Compound  Symmetry  Case  Method  Remark  Result
Mg9Ag6Sb8  F-43m  -  Meep, on r2SCAN with the gap of HSE06  -  WGP extinction ratio at 365 nm 50.3 dB; wire-grid transmittance T at λ = 365 nm 58 %
Os2TiAl  Fm-3m  gap: HSE06, wavelength: 365, period: 100, width: 30, height: 150  an index that was given by hand  with an index that was given by hand  WGP extinction ratio at 365 nm 55.7 dB; wire-grid transmittance T at λ = 365 nm 58 %; film RI at 365 nm 3.99; k (film, λ = 365 nm) 2.32
Zr8C3N4  C2/m  -  Meep, on r2SCAN  -  WGP extinction ratio at 365 nm 17.8 dB; wire-grid transmittance T at λ = 365 nm 66 %
GaGe2As  R3m  -  Meep, on r2SCAN with the gap of HSE06  -  WGP extinction ratio at 365 nm 32.2 dB; wire-grid transmittance T at λ = 365 nm 62 %
ScZrCoNiAs2  R3m  gap: HSE06, wavelength: 365, period: 100, width: 30, height: 150  an index that was given by hand  a lower bound, with an index that was given by hand  WGP extinction ratio at 365 nm 67.6 dB
NaLaAl4Si4  P2/m  -  Meep, on r2SCAN  -  WGP extinction ratio at 365 nm 40.1 dB; wire-grid transmittance T at λ = 365 nm 64 %
Bi2CdSe2S2  R-3m  -  Meep, on r2SCAN+D4 with the gap of HSE06  -  WGP extinction ratio at 365 nm 51.9 dB; wire-grid transmittance T at λ = 365 nm 52 %
IrV7O16  Cmmm  -  Meep, on r2SCAN+U  -  WGP extinction ratio at 365 nm 18.9 dB; wire-grid transmittance T at λ = 365 nm 71 %
TaWB  Ima2  gap: HSE06, wavelength: 365, period: 100, width: 30, height: 150  Meep, on PBEsol  -  WGP extinction ratio at 365 nm 41.4 dB; wire-grid transmittance T at λ = 365 nm 63 %
Nb8Mo6O7  P4/mmm  -  Meep, on r2SCAN  -  WGP extinction ratio at 365 nm 33.5 dB; wire-grid transmittance T at λ = 365 nm 65 %
La3Cu2GaO9  P-3c1  -  Meep, on r2SCAN+U with the gap of HSE06  -  WGP extinction ratio at 365 nm 18.5 dB; wire-grid transmittance T at λ = 365 nm 63 %
NiB12  R-3m  -  Meep, on r2SCAN with the gap of HSE06  -  WGP extinction ratio at 365 nm 16.9 dB; wire-grid transmittance T at λ = 365 nm 73 %
MnCoSi4  C2/m  -  Meep, on r2SCAN with the gap of HSE06  -  WGP extinction ratio at 365 nm 46.7 dB; wire-grid transmittance T at λ = 365 nm 60 %
TiIr2Be  Fm-3m  gap: HSE06, wavelength: 365, period: 100, width: 30, height: 150  an index that was given by hand  with an index that was given by hand  WGP extinction ratio at 365 nm 63.2 dB; wire-grid transmittance T at λ = 365 nm 58 %; film RI at 365 nm 3.95; k (film, λ = 365 nm) 2.47
SrOs3RhB4  I-4  -  Meep, on r2SCAN  -  WGP extinction ratio at 365 nm 28.2 dB; wire-grid transmittance T at λ = 365 nm 66 %
W29Si40Bi8As2  P4/mmm  gap: HSE06, wavelength: 365, period: 100, width: 30, height: 150  Meep, on r2SCAN  -  WGP extinction ratio at 365 nm 34.8 dB; wire-grid transmittance T at λ = 365 nm 64 %
SrRhAl4Si2  P4/mmm  -  Meep, on r2SCAN  -  WGP extinction ratio at 365 nm 26.8 dB; wire-grid transmittance T at λ = 365 nm 66 %
PbBi6S4  R-3m  -  Meep, on r2SCAN  -  WGP extinction ratio at 365 nm 41.9 dB; wire-grid transmittance T at λ = 365 nm 64 %
ScHf4Ir3Pt2Sn2Bi2Te  Cm  -  Meep, on r2SCAN with the gap of HSE06  -  WGP extinction ratio at 365 nm 61.1 dB; wire-grid transmittance T at λ = 365 nm 57 %
AgSi2P3  Cmc21  gap: HSE06, wavelength: 365, period: 100, width: 30, height: 150  Meep, on r2SCAN with the gap of HSE06  -  WGP extinction ratio at 365 nm 40.0 dB; wire-grid transmittance T at λ = 365 nm 63 %
Mg2Cd8Sb3As17  C2  -  Meep, on r2SCAN+rVV10 with the gap of HSE06  -  WGP extinction ratio at 365 nm 47.6 dB; wire-grid transmittance T at λ = 365 nm 60 %
Bi3TiO7  C222_1  -  Meep, on r2SCAN  -  WGP extinction ratio at 365 nm 8.3 dB; wire-grid transmittance T at λ = 365 nm 82 %
Re3H  P-31m  -  Meep, on r2SCAN  -  WGP extinction ratio at 365 nm 48.1 dB; wire-grid transmittance T at λ = 365 nm 58 %
LiMo3O6  P6322  -  Meep, on r2SCAN  -  WGP extinction ratio at 365 nm 13.5 dB; wire-grid transmittance T at λ = 365 nm 77 %
Re3ON  R-3m  -  Meep, on r2SCAN  -  WGP extinction ratio at 365 nm 50.4 dB; wire-grid transmittance T at λ = 365 nm 58 %
AgCuO3  Cc  gap: HSE06, wavelength: 365, period: 100, width: 30, height: 150  Meep, on r2SCAN with the gap of HSE06  -  WGP extinction ratio at 365 nm 35.8 dB; wire-grid transmittance T at λ = 365 nm 62 %
Fe2RuTe3Se3  Pmn21  gap: own, wavelength: 365, period: 100, width: 30, height: 150  Meep, on r2SCAN+rVV10  -  WGP extinction ratio at 365 nm 49.6 dB; wire-grid transmittance T at λ = 365 nm 60 %
Mn4Al5Si3  P4mm  -  Meep, on r2SCAN+rVV10  -  WGP extinction ratio at 365 nm 56.9 dB; wire-grid transmittance T at λ = 365 nm 57 %
W11ReAlSi23Bi4  I4/mmm  gap: HSE06, wavelength: 365, period: 100, width: 30, height: 150  Meep, on r2SCAN  -  WGP extinction ratio at 365 nm 47.6 dB; wire-grid transmittance T at λ = 365 nm 60 %
W5Mo4Re3C12  P4/mmm  -  Meep, on r2SCAN  -  WGP extinction ratio at 365 nm 41.6 dB; wire-grid transmittance T at λ = 365 nm 62 %
SrGe3Si4  R-3m  -  Meep, on r2SCAN  -  WGP extinction ratio at 365 nm 52.7 dB; wire-grid transmittance T at λ = 365 nm 55 %
Sc3Ni2AuSiSb2  P3m1  -  Meep, on r2SCAN with the gap of HSE06  -  WGP extinction ratio at 365 nm 39.7 dB; wire-grid transmittance T at λ = 365 nm 62 %